Calculated properties

Within r2SCAN on HSE06 geometries, a nearest-neighbor V_N–Be_B pair in zinc-blende BN (charge +1, spin 1/2, about C3v symmetry, nucleus: B with 3 N at 1.49 Å, with the most spin, mean of 3 alike) (remark: in a test radical the isotropic part was over 25% off the all-electron value) is found to have an isotropic ¹¹B hyperfine coupling constant of 26.1 MHz and an axial part b of the boron-11 hyperfine tensor (where A∥ = a + 2b) of 11.4 MHz.